Simulation summary

We ran BEEF-vdW on Ga2AlNAs2 in P3m1 (in the Ga2AlNP2 lattice) and found that its DOS within ~0.4 eV of EF is 0.088 states/eV per atom.